Calculated properties

WC predicts that orthorhombic GeO4Si (Cmmm, #65) (+1.5% biaxial strain in the (001) plane) has a cell volume per atom of 8.9 Å^3/atom.